DFT results

With r2SCAN, we obtain for AgCu2AsS4(001) surface (space group I-42m, tetragonal) (outermost layer half a layer of Cu, subsurface 2 S) a specific surface energy of 0.37 J m⁻². With r2SCAN, we obtain for the (001) surface of Cu4TiS4 (space group I-42m) (ending in Cu over 2 S) a specific surface energy of 0.35 J m⁻². With r2SCAN, we obtain for Mg5In6Sn(001) surface (space group Immm, orthorhombic) (outermost layer MgIn2, subsurface Mg) a specific surface energy of 0.60 J m⁻². With r2SCAN+rVV10, we obtain for Ag2CdGeTe2Se2(001) surface (space group C2, monoclinic) (outermost layer half a layer of Cd, subsurface Te) a specific surface energy of 0.46 J m⁻². With r2SCAN, we obtain for RhIn3(100) surface (space group P42/mnm, tetragonal) (outermost layer half a layer of In, subsurface RhIn2) a specific surface energy of 0.96 J m⁻². With r2SCAN, we obtain for ZrPd2(101) surface (space group I4/mmm, tetragonal) (outermost layer Pd, subsurface Zr) a specific surface energy of 1.92 J m⁻². With r2SCAN+rVV10, we obtain for the (001) surface of SrLaAgTe3 (space group Cmcm) (ending in half a plane of SrAgTe over Te) a specific surface energy of 0.57 J m⁻². Calculations on Co4Al3Si(110) surface (space group P4/mmm, tetragonal) (outermost layer Co4Al3Si, subsurface Co4Al3Si) with r2SCAN yield a specific surface energy of 2.12 J m⁻². With r2SCAN, we obtain for the (101) surface of Mn3Co (space group I4/mmm) (ending in half a plane of Mn over Mn, Mn and Co) a specific surface energy of 2.18 J m⁻². Calculations on LaPdGa(001) surface (space group Pnma, orthorhombic) (outermost layer La, subsurface Pd) with r2SCAN yield a specific surface energy of 1.33 J m⁻². With r2SCAN, we obtain for ZrMnP(001) surface (space group Pnma, orthorhombic) (outermost layer Mn, subsurface P) a specific surface energy of 1.70 J m⁻². Calculations on the (20-1) surface of Zr6Rh2N (space group C2/m) (ending in Zr over ZrRh) with r2SCAN yield a specific surface energy of 1.81 J m⁻².